Calculated properties

Task: estimate the HSE result for InPS [P21/m].
Answer: D(E) averaged from about 0.4 eV below to about 0.4 eV above EF 0.078 states/eV per atom

Q: What does r²SCAN give for Pd-site Zn in Cu5Pd [Cmmm] (with 16.7% zinc)?
A: The D(E) averaged from about 0.4 eV below to about 0.4 eV above EF is 0.292 states/eV per atom.

Q: What does r²SCAN+D3(BJ) give for SnY3Te2 [C2/c]?
A: The D(E) averaged from about 0.4 eV below to about 0.4 eV above EF is 0.308 states/eV per atom.

Q: What does HSE give for a neutral Ru interstitial in Y6RuSb2 [P-62m] (27-atom cell)?
A: The D(E) averaged from about 0.4 eV below to about 0.4 eV above EF is 0.633 states/eV per atom.